DFT results

DFT (r2SCAN) run on sodium barium lanthanum bromide (NaBaLaBr6) (P3, #143) (remark: without LO-TO splitting) finished: highest zone-center phonon = 143 cm-1
DFT (r2SCAN) run on AlB2-type zirconium diboride, +6.75% [11-20]/[1-100] shear strain (remark: without LO-TO splitting) finished: highest zone-center phonon = 866 cm-1